First-principles data

Crystal & Symmetry & Case & Functional & Remark & Result \\
\hline
threefold-coordinated C atom (Si_3≡C•) near the interface of SiO$_2$ on polar 4H-SiC faces & - & 0.8 Å into the 4H-SiC from interface 2, the C face, (000-1), of 4H-SiC against SiO2, total charge 0, reaction: C-H + H2O → C-OH + H2 & HISS & one path at one site in one model; not checked against measurements & reaction energy (final less initial state) 2.47 eV \\
bulk crystalline Al$_2$O$_3$ & R-3c & etch reaction 1/2 Al2O3(s) + 3 HCl(g) + 2 N2H4(g) → AlCl3(N2H4)2(g) + 1.5 H2O(g) & HSE06-D3(BJ)//r2SCAN+rVV10 & only r2SCAN+rVV10 has a lab check's verdict & overall reaction energy per atom removed -1.28 eV \\
diamond (C) & - & substitutional Y dopant (YC), total spin moment of 1 μB in the 0 charge state and 0 μB in the -1 charge state & HSE06 & - & transition level above valence band (0/-1) 2.37 eV; transition level below conduction band (0/-1) 2.93 eV \\
GaP & - & Li at the Ga position (LiGa), total spin moment of 1 μB in the -1 charge state and 0 μB in the -2 charge state & r2SCAN & depends on the cell's size; such values missed their lab check & relaxation energy (charge -1, from the geometry of charge -2) 0.05 eV; Huang Rhys factor (charge -1, from the geometry of charge -2) 2.3; effective phonon energy (charge -1, along the -1/-2 configuration coordinate) 17 meV; relaxation energy (charge -2, from the geometry of charge -1) 0.08 eV; Huang Rhys factor (charge -2, from the geometry of charge -1) 2.9; effective phonon energy (charge -2, along the -1/-2 configuration coordinate) 22 meV \\
Cl interstitial near the SiO$_2$/Si$_3$N$_4$ interface & - & 2.5 Å deep in the amorphous SiO$_2$ measured from interface #2, number of bonds: 1 to N for charge +1 e, 1 to Si for charge -1 e & TASK & one site in one model; one charge is only metastable; its depth differs with its charge; the same calculation in HSE06 missed its lab check & transition level above valence band of amorphous Si3N4 (+1/0) -0.31 eV \\
hafnon (HfSiO$_4$) & - & Mn at the Si position (MnSi) & r2SCAN with HSE06 band edges & less sure for a partly filled d or f shell; a lower state may be missing; a charge may not be stable; the carriers may be the host's own; the host's gap may be too narrow; this method missed its lab check & transition level above valence band (+3/+2) 0.04 eV; transition level below conduction band (+3/+2) 7.20 eV \\
TaN & P-6m2 & Os on Ta's site & PBEsol on r2SCAN geometries & not checked against measurements & solution energy (against bulk Os and bulk Ta) 4.75 eV \\
chlorinated m-HfO$_2$($\bar{1}$11) with 9.2 Cl/nm² & - & ligand transfer Cl* + Ga(CH3)3 → CH3* + GaCl(CH3)2, which hands CH3 to a top Hf atom (originally bonded to 4 O and 3 Cl), 1.31 nm² supercell & HSE06-D3(BJ)//r2SCAN+rVV10 & r2SCAN+rVV10 missed its lab check on barriers; a far lower form of the product probably exists; a lower path may exist; includes the strain of a crowded layer; the saddle may be that of another motion & reverse barrier (from the adsorbed products) 1.12 eV \\
Ta & Im-3m & Ar on Ta's site at the 1/2⟨111⟩ edge dislocation, Burgers vector 1/2⟨111⟩, line along ⟨112⟩, glide plane (110), one defect per 8.0 Å of line & PBEsol & - & distance from Ar to its nearest atom (at the core) 2.68 Å; Löwdin charge of Ar (at the core) 0.38 e; distance of its best site from the core's centre 2.0 Å; excess Voronoi volume of its best site in the clean core 11.5 % \\
gas-phase protolysis SiH(N(CH3)2)(NH2)2 + NH3 → Si(N(CH3)2)(NH2)3 + H2 & - & - & PBE0-D3(BJ)//ωB97X-D3(BJ) & the same calculation in ωB97M-V missed its lab check on activation energies & activation enthalpy at 298 K (from separated reactants, singlet path) 129.7 kJ/mol \\
otherwise H-covered Si(001)-2×1 & - & reaction In(CH3)3(g) → In(CH3)2* + CH3* (dissociative adsorption) at the two atoms of one dimer (bare Si and bare Si), 2.36 nm² cell & HSE06-D3(BJ)//r2SCAN+rVV10 with a ωB97M-V cluster correction & not checked against measurements & adsorption energy before reaction (negative if bound) -0.87 eV; reaction energy (from the separated reactants to the product) -3.31 eV \\
clean Ni(111) & - & ordered monolayer of the phosphonic acid C8H19O3P (R-PO(OH)2 → RPO3* + H2, R = octyl), 3.85 molecules/nm², 1 per cell & r2SCAN+rVV10 on rev-vdW-DF2 geometries & not checked against measurements & reaction energy per molecule (from the uncoated surface and the gas, negative if favourable) -1.49 eV; work function of the uncoated surface 5.03 eV \\
N replacing O near the interface of an amorphous Al$_2$O$_3$ layer on amorphous In$_3$GaZn$_2$O$_8$ & - & at a depth of 0.1 Å in amorphous In$_3$GaZn$_2$O$_8$ from interface 1, with 1 Al, 1 Ga and 1 In nearest neighbors & HSE06 & one site in one model; one charge is only metastable; the glass itself may hold the carrier; includes a wider rearrangement of the stack; an unsure charge correction; its depth differs with its charge; this method missed its lab check & transition level above valence band of amorphous In3GaZn2O8 (+3/+2) 2.66 eV; transition level below conduction band of amorphous In3GaZn2O8 (+3/+2) -0.40 eV; transition level above valence band of amorphous Al2O3 (+3/+2) 2.49 eV; transition level below conduction band of amorphous Al2O3 (+3/+2) 2.95 eV \\
alpha-quartz GeO$_2$ & - & Al–Si complex (AlGe–SiGe), charge 0, spin 1/2, about C1 symmetry, nucleus: Si with 4 O at 1.60 to 1.63 Å, part of the defect, 3.48 Å from the atom with the most spin & PBEsol on HSE06 geometries & HSE06, which gave the structure, may spread the hole too far; the isotropic part lacks core polarization & isotropic ²⁹Si hyperfine coupling a 3.64 MHz; axial ²⁹Si hyperfine coupling b (A∥ = a + 2b) -0.31 MHz \\
amorphous oxide of In and Ga in the atomic ratio 2:1 & - & In atom (bonded to 6 O at 2.13 to 2.33 Å), quenched, defect-free, sample ID 3 & LAK on r2SCAN geometries & such values missed their lab check, which had only other elements; a learned potential made the glass & quadrupole coupling C_Q of ¹¹⁵In 144 MHz \\
amorphous In-Ga oxide (In:Ga = 3:1) & - & In atom (bonded to 5 O; 2.88 Å from the defect) at interstitial H (charge +1; as a hydroxyl; nearest metals In at 2.5 Å, In at 2.7 Å, In at 2.9 Å, In at 3.0 Å and In at 3.1 Å) & LAK on r2SCAN geometries & such values missed their lab check, which had only other elements; a learned potential made the glass & quadrupole coupling C_Q of ¹¹⁵In 143 MHz \\
amorphous Ga-Zn oxide (Ga:Zn = 1:1) & - & O atom (bonded to 2 Ga and 1 Zn; 3.55 Å from the defect) at interstitial H (charge -1; as a hydroxyl; nearest metals Zn at 2.2 Å, Ga at 2.5 Å, Zn at 2.5 Å, Zn at 2.7 Å and Ga at 3.0 Å) & LAK on r2SCAN geometries & such values missed their lab check; a learned potential made the glass; metals trap two of the electrons & quadrupole coupling C_Q of ¹⁷O 5.09 MHz \\
parallel bilayer of CdI2-type CaCl2 sliding from AbC AbC to AbC BcA stacking & - & site order: bottom to top, uppercase = anion & rev-vdW-DF2 & not checked against measurements & lattice constant (fixed at the lone layer's) 4.076 Å; peak interlayer shear stress (out of AbC BcA stacking) 295 MPa \\
(2×1) Ge(100) with one hydrogen atom chemisorbed on each atom of the surface dimers & - & etch step (*Ge)2(*GeH)Ge(OH) + H2O(g) + H2O(g) → (*Ge)(*GeH)Ge(OH)2 + *GeH + H2O(g) (H2O breaking the Ge-Ge back bond, with a second H2O as the proton's relay), cell area 1.28 nm² & RPBE//r2SCAN+rVV10 & not checked against measurements & co-adsorption energy of both molecules before reaction (negative if bound) -0.14 eV; reaction energy (from the separated reactants to the separated products) 0.85 eV; reaction energy (from the separated reactants to the adsorbed products, before desorption) 0.84 eV; desorption energy of the gaseous product 0.02 eV \\
wurtzite GaN & P63mc & Li on Ga's site next to interstitial F, net spin 0 μB at charge +1 and 1 μB at charge 0 & HSE06 & the same atoms are lower as another defect; the spin is unsure; may be a broken-symmetry spin state; the carrier's state changes on the way, so the curve is extrapolated; the carrier changes its orbital on the way; from an extrapolated curve; such barriers missed their lab check, and real ones can be far lower & classical capture barrier from the configuration-coordinate curves (electron capture at charge +1) 1.63 eV; Marcus capture barrier (electron capture at charge +1) 1.43 eV \\
clean m-ZrO$_2$($\bar{1}$11) & - & surface Zr atom (bonded to 6 O, and to O and C of the adsorbate; 0.9 Å below the adsorbate-free surface's top heavy atom) beside intact adsorbed CO2, surface coverage 0.75 nm⁻² & HSE06 ΔSCF on r2SCAN+rVV10 geometries & its lab check passed, but had no case like this; its calibration, in a metal, may not carry over; less sure for a transition metal in a compound & core-level Zr 3d5/2 binding energy (from the vacuum level of the adsorbate-free surface, calibrated to one measured line) 187.03 eV \\
bare wurtzite ZnO(10$\bar{1}$0) & - & ordered monolayer of the carboxylic acid C9H18O2 (R-COOH → RCOO* + H*, R = octyl, H* on a surface anion), 4.47 molecules/nm², 3 per cell & BEEF-vdW on rev-vdW-DF2 geometries & not checked against measurements & reaction energy per molecule (from the uncoated surface and the gas, negative if favourable) -2.32 eV \\
Ir(111), with a quarter layer of O in fcc hollows (2×2) & - & band of the bend of CH bonded to two C and Ru (the 5th highest in wavenumber of 6 such; 7 modes per cell) at the reacting site after the step Ru(EtCp)2 → C14H17Ru* + H* (Ru(EtCp)2 dissociates at a C-H bond of an ethyl's CH3), 1.0 nm² cell & r2SCAN+rVV10 & such values missed their lab check in r2SCAN+rVV10; the product may have lower forms & harmonic wavenumber of the band's lowest mode 833 cm-1; harmonic wavenumber of the band's highest mode 930 cm-1 \\
amorphous oxide of Ga and Zn in the atomic ratio 2:1 & - & Zn atom (with a share of the trapped electrons; neighbours O at 1.98, 2.08 and 2.16 Å; H at 2.02 Å; nearest metal Ga at 2.60 Å; 1.64 Å from the defect) at an O vacancy with one H 2.0 Å away (charge -1; as H on metal; the missing O was bonded to 2 Ga and 2 Zn; the metals nearest to the vacant site are Ga at 1.5 Å, Zn at 1.6 Å, Ga at 2.0 Å, Zn at 2.7 Å and Zn at 2.8 Å) & HSE06 on r2SCAN geometries & such values missed their lab check; a learned potential made the glass; metals trap two of the electrons & quadrupole coupling C_Q of ⁶⁷Zn -18.9 MHz; field-gradient asymmetry η 0.48 \\
gaseous BMe2(Me-amd) & - & name: (N,N'-dimethylacetamidinato)dimethylborane & ωB97X-D3(BJ) & - & Hirshfeld charge on the B atom 0.11 e; Hirshfeld charge on each methyl ligand -0.13 e; Hirshfeld charge on the N,N'-dimethylacetamidinato ligand 0.15 e \\
a-InGaZnO$_4$ with OH coverage of 6.9 nm⁻² & - & surface Ga atom (bonded to 4 O, and to O of the adsorbate; 2.2 Å below the adsorbate-free surface's top heavy atom) beside the adsorbed product of the step O-HfCl3* + H2O → O-HfCl2(OH)* + HCl (earlier: HfCl4 binds at O-H and loses Cl as HCl), surface coverage 0.86 nm⁻² & HSE06 ΔSCF on r2SCAN+rVV10 geometries & its lab check passed, but had no case like this; one small patch, and a learned potential made the glass; the surface is metastable, as it has a lower form; the product may have lower forms & core-level Ga 2p3/2 binding-energy shift (relative to the substrate's own line) 0.24 eV \\
H-terminated AlN(0001) apart from the reaction site & - & reaction C2H5* + H* → C2H6(g) (recombinative desorption) at two neighbouring top atoms (Al-C2H5 and Al-H), H on 3 of every 4 surface atoms, 1.00 nm² slab cell & r2SCAN+rVV10 & the saddle covers only part of the step & C-H distance at the transition state (a bond that the reaction forms) 1.44 Å; Al-C distance at the transition state (a bond that the reaction breaks) 2.10 Å; Al-H distance at the transition state (a bond that the reaction breaks) 2.27 Å; lower bound on the transition state's imaginary frequency 1272 cm-1 \\
amorphous Ga-Zn oxide (Ga:Zn = 1:5) & - & Zn atom (bonded to 4 O; 3.85 Å from the defect) at an O vacancy holding one H (charge +1; as H on metal; the missing O was bonded to 1 Ga and 2 Zn; nearest metals Ga at 1.7 Å, Zn at 1.9 Å, Zn at 2.1 Å, Ga at 3.2 Å and Zn at 3.2 Å) & HSE06 on r2SCAN geometries & such values missed their lab check; a learned potential made the glass & quadrupole coupling C_Q of ⁶⁷Zn 25.8 MHz \\
the reaction MoHCp(CO)3* → MoH(cyclo[CCHCHCHCH])(CO)3* + H* on Mo(110) precovered with 11.4 H per nm² & - & 1.75 nm² cell & harmonic transition-state theory on optB88-vdW//rev-vdW-DF2 & the same calculation in rev-vdW-DF2 missed its lab check on clean surfaces' barriers; it may split as it lands; the barrier may be far too high, as the path may not begin at the reactant's lowest pose; may be too fast, as any rise to the separated fragments isn't counted & log10 of the forward rate constant in s⁻¹ (200 °C) -6.0; log10 of the forward rate constant in s⁻¹ (300 °C) -2.7; log10 of the forward rate constant in s⁻¹ (400 °C) -0.4 \\
amorphous oxide of Ga and Zn in the atomic ratio 5:1 & - & O atom (bonded to 3 Ga; 2.96 Å from the defect) at an O vacancy (charge +2; the missing O was bonded to 3 Ga and 1 Zn; nearest metals Ga at 1.9 Å, Ga at 2.3 Å, Zn at 2.5 Å, Ga at 2.8 Å and Ga at 3.0 Å) & LAK on r2SCAN geometries & such values missed their lab check; a learned potential made the glass; includes a lasting rearrangement of the glass & quadrupole coupling C_Q of ¹⁷O 5.49 MHz \\
vapor-phase ligand metathesis of TaHF$_4$ with AlH$_3$ giving TaH$_2$F$_3$ and AlH$_2$F & - & - & PW6B95-D3(BJ)//ωB97X-D3(BJ) & not checked against measurements & reaction enthalpy at 298 K -2.8 kJ/mol \\
interstitial H near the interface of amorphous Al2O3 on monolayer MoS2 & - & 0.1 Å into the monolayer MoS2 from interface 2, bonded to 1 O at charge +1, bonded to 1 Al at charge -1 & r2SCAN+rVV10 & one site in one model; one charge is only metastable; includes a wider rearrangement of the stack; not converged with the cell's size; its depth differs with its charge; the same calculation in HSE06 missed its lab check & transition level above valence band of monolayer MoS2 (+1/0) 4.94 eV \\